When a Ti_Cu[0] center (16-fold site) in cubic TiCu5 (F-43m, No. 216) (24-atom cell, Cu-rich) is calculated with DFT-LDA (remark: doubtful: it includes the strain energy of another functional's geometry), the formation energy E_f is 0.09 eV.
We ran SevenNet-0 (machine-learned potential) on an O_i[0] center in hexagonal BaPdGa (P6_3/mmc, No. 194) (24-atom cell, from the pure elements) and found that its formation energy E_f is -3.34 eV.
When a neutral Bi vacancy (site 1 of 2) in Ba8Bi5Se (I-4) (28-atom cell, from the pure elements) is calculated with DFT-LDA (remark: doubtful: it includes the strain energy of another functional's geometry), the formation energy E_f is 1.34 eV.
When a neutral In vacancy (next to 12 Cu, 3 In and 1 Mg) in MgCu8In3 (P3m1) (36-atom cell, from the pure elements) is calculated with r²SCAN+SOC (remark: doubtful: it includes the strain energy of another functional's geometry), the formation energy E_f is 1.29 eV.